Simulation summary

[rev-vdW-DF2] CCHCH2CHCCHCHC adsorbed on Pt(111): shortest bond from adsorbate C to surface Pt = 1.95 Å, longest C-C bond length within the adsorbate = 1.53 Å